First-principles data

| formula | symmetry | case | theory | remark | result |
|---|---|---|---|---|---|
| Sr4Sb2O | I4mm | +2.4% biaxial strain in the (001) plane | r2SCAN meta-GGA | doubtful: two programs disagree under PBEsol | ⟨ε∞⟩ 7.133; orientationally averaged refractive index in the long-wavelength limit 2.671 |
| MgMnNi4Au2N2 | I4/mmm | -3% biaxial strain in the (100) plane, other dimensions held | PBEsol+DMFT | not the ground state | computed Eg 0.00 eV |
| monoclinic Mg5Y | P2/m | - | HSE06 hybrid DFT | - | near-Fermi-level density of states (DOS, window half-width ≈ 0.4 eV) 0.491 states/eV per atom |
| triclinic Zn2Cd2Se2TeS | P1 | - | DFT (PBEsol) | doubtful | ⟨ε∞⟩ 7.863; orientationally averaged refractive index in the long-wavelength limit 2.804 |